Computed values

Q: What does PBE+D3(BJ) give for Ga1 In1 O3 (R-3) (+1.6% biaxial strain parallel to (0001))?
A: The m_h* (harmonic average over directions) is 1.903 m0.

Task: estimate the DFT-PBE result for barium titanate (C2221) (+1.5% axial strain along [001] at fixed cross-section).
Answer: m_h* (harmonic average over directions) 1.806 m0, elastic strain energy 2.029 meV per atom and axial stress under uniaxial loading (tensile positive) 3.411 GPa

Task: estimate the mBJ result for ordered PbHf0.5Ti0.5O3 (P4/mmm) (at 3 gigapascals).
Answer: m_h* (harmonic average over directions) 0.543 m0

Task: estimate the DFT-PBEsol result for HfZr3O8 (P-4m2) (remark: doubtful).
Answer: m_h* (harmonic average over directions) 1.504 m0

Q: What does DFT-PBE give for SnSi2O6 (C222) (remark: doubtful)?
A: The m_h* (harmonic average over directions) is 1.876 m0.

Task: estimate the DFT-PBE result for jadeite (NaAlSi2O6).
Answer: m_h* (harmonic average over directions) 2.703 m0

Task: estimate the r2SCAN+rVV10 result for In1 N4 Sc2 Y1 (I4/mmm) (shear strain of +4.5% between the [110] and [001] directions) (remark: doubtful).
Answer: m_h* (harmonic average over directions) 0.422 m0

Task: estimate the DFT-PBE result for Bi1 Cl4 Cu1 (Cmmm) (remark: doubtful).
Answer: m_h* (harmonic average over directions) 1.802 m0

Task: estimate the DFT-PBEsol result for MgZn3O4 (Cm) (+0.5% uniaxial strain along [001]).
Answer: m_h* (harmonic average over directions) 0.617 m0, elastic strain energy 0.087 meV per atom and axial stress under uniaxial loading (tensile positive) 0.572 GPa

Task: estimate the PBEsol+D3(BJ) result for O2 Sn1 Zn1 (P21/m) (remark: doubtful).
Answer: m_h* (harmonic average over directions) 0.631 m0

Task: estimate the DFT-PBEsol result for B2 Ba1 O6 Zr1 (R-3) (-1% biaxial strain parallel to (0001)) (remark: doubtful).
Answer: m_h* (harmonic average over directions) 4.258 m0

Task: estimate the rVV10 result for BN (P63/mmc) (+0.5% biaxial strain in the (0001) plane) (remark: doubtful).
Answer: m_h* (harmonic average over directions) 1.185 m0

Q: What does SCAN give for SnO (Cmc21) (at 0.5 GPa)?
A: The m_h* (harmonic average over directions) is 0.880 m0.

Q: What does DFT-PBEsol give for Cd3MgSe3Te (P3m1) (+1.5% uniaxial strain along [11-20], other dimensions held)?
A: The m_h* (harmonic average over directions) is 0.305 m0, the elastic strain energy is 1.110 meV per atom and the axial stress under uniaxial loading (tensile positive) is 0.981 GPa.

Q: What does RPBE give for Hf1 O8 Si1 Zr2 (Pmmm)?
A: The m_h* (harmonic average over directions) is 2.643 m0.

Q: What does optB88-vdW give for Br1 Cl2 Rb3 (P-3m1)?
A: The m_h* (harmonic average over directions) is 1.404 m0, the Hill shear modulus is 12.26 GPa, the VRH-averaged elastic modulus E is 30.79 GPa, the elastic stiffness coefficient c11 is 36.74 GPa and the elastic stiffness coefficient c12 is 12.11 GPa.

Q: What does DFT (r2SCAN) give for PbBr2 (P42/mnm)?
A: The m_h* (harmonic average over directions) is 1.110 m0.

Task: estimate the DFT-PBE result for La1 Na1 O6 Zr2 (Pmma) (+3.6% (010) biaxial strain, out-of-plane dimension fixed) (remark: doubtful).
Answer: m_h* (harmonic average over directions) 5.553 m0

Task: estimate the DFT-PBEsol result for ilmenite-type magnesium titanate (-3% axial strain along [11-20] at fixed cross-section) (remark: doubtful).
Answer: m_h* (harmonic average over directions) 1.671 m0

Task: estimate the r2SCAN+rVV10 result for La2 O6 Pb1 Ti1 (R-3) (remark: doubtful).
Answer: m_h* (harmonic average over directions) 0.810 m0

Task: estimate the mBJ+SOC result for H1 Se1 Y1 (P-6m2) (+0.5% biaxial strain parallel to (0001)).
Answer: m_h* (harmonic average over directions) 0.301 m0

Q: What does DFT-PBE give for sodium germanate (Cmc21) (+2.25% (001) biaxial strain, out-of-plane dimension fixed)?
A: The m_h* (harmonic average over directions) is 3.468 m0, the elastic strain energy is 5.374 meV per atom and the average in-plane stress (tensile positive) is 2.712 GPa.

Task: estimate the DFT (r2SCAN) result for F6 In1 K1 Na2 (Fm-3m) (remark: doubtful).
Answer: m_h* (harmonic average over directions) 2.001 m0

Q: What does r2SCAN+D3(BJ) give for B1 Ga1 P2 (R3m) (+1.6% (0001) biaxial strain, out-of-plane dimension fixed)?
A: The m_h* (harmonic average over directions) is 0.253 m0.

Task: estimate the DFT (r2SCAN) result for ordered Sn0.25Ge0.25Si0.5O2 (Cmm2) (-3% biaxial strain parallel to (001)).
Answer: m_h* (harmonic average over directions) 1.320 m0, elastic strain energy 26.43 meV per atom and average in-plane stress (tensile positive) -15.72 GPa

Q: What does DFT-PBEsol give for ordered K0.5Rb0.5CdF3 (Fm-3m) (remark: doubtful)?
A: The m_h* (harmonic average over directions) is 0.920 m0.

Task: estimate the DFT (LDA) result for Cd1 Cl2 Ge1 O2 (Pmm2) (remark: doubtful).
Answer: m_h* (harmonic average over directions) 1.120 m0

Task: estimate the DFT (LDA) result for ordered GeS0.25Se0.5Te0.25 (Pm) (-1.5% [010] uniaxial strain).
Answer: m_h* (harmonic average over directions) 0.302 m0

Q: What does GFN1-xTB (tight binding) give for ordered WS0.75Se1.25 (P3m1) (-1% biaxial strain parallel to (0001))?
A: The m_h* (harmonic average over directions) is 0.855 m0, the elastic strain energy is 2.464 meV per atom and the average in-plane stress (tensile positive) is -2.232 GPa.

Q: What does r2SCAN+D3(BJ) give for In6 S3 Se2 Te1 (Cm) (-2.4% [100] uniaxial strain)?
A: The m_h* (harmonic average over directions) is 0.257 m0.

Q: What does DFT (r2SCAN) give for Cu1 I1 Te2 (P21/c) (shear strain of +4.5% between the [001] and [010] directions)?
A: The m_h* (harmonic average over directions) is 0.674 m0.

Task: estimate the DFT-PBEsol result for ordered Ge2.5Si0.5N4 (R-3m).
Answer: m_h* (harmonic average over directions) 0.756 m0, Hill shear modulus 179.3 GPa, VRH-averaged elastic modulus E 432.2 GPa, elastic stiffness coefficient c11 525.1 GPa and elastic stiffness coefficient c12 126.7 GPa